* orthorhombic PdRu3Zr2Si3 in Amm2, #38, (110) slab, t_film = 7.1 Å: HSE12 (remark: doubtful: it includes the strain energy of another functional's geometry) surface energy σ 2.22 J/m^2
* trigonal ordered Na0.5Li0.5BeAs in P-3m1, #164, (11-20) slab, t_film = 9.5 Å: GGA-PBEsol surface energy σ 0.63 J/m^2
* rhombohedral ReZnF6 in R-3, #148, (11-20) slab, t_film = 7.8 Å: SevenNet-l3i5 (machine-learned potential) surface energy σ 0.57 J/m^2
* cubic WO2 in Fm-3m, #225, (110) slab, t_film = 3.5 Å: PET-OMAD-S (machine-learned potential) surface energy σ 1.32 J/m^2